Calculated properties

crystal; system; method; mag. moment on the SiO (atomic spheres, 5.82 fs) [μB]; mag. moment on the SiO (atomic spheres, 12.78 fs) [μB]; mag. moment on the SiO (atomic spheres, 20.83 fs) [μB]; mag. moment on the SiO (atomic spheres, 32.38 fs) [μB]; mag. moment on the SiO (atomic spheres, 46.4 fs) [μB]; mag. moment on the SiO (atomic spheres, 63.45 fs) [μB]
(101̄0) facet of β-Si₃N₄, bare before replacement of 2 N by 3 O at 3.0 nm⁻²; recoil ejection of SiO from the surface, outward-normal kick to the whole SiO group incl. shared ligands, 1 Si-N, 2 Si-O and 1 O-Si bonds to the surface, Si 1.04 Å below the highest atom, 1.32 nm² cell, 0 K, one trajectory, 20.83 eV recoil; r²SCAN molecular dynamics; 0.00; 0.00; 0.17; 0.72; 0.36; 0.55